First-principles data

GGA-PBE gives ScBS2O (Cc) an avg. NN distance (O) of 1.354 angstrom and an avg. NN distance (S) of 1.838 angstrom.

GGA-PBEsol predicts that B2Nb2SO7 (Cm) has an avg. NN distance (O) of 1.475 angstrom and an avg. NN distance (S) of 1.890 angstrom.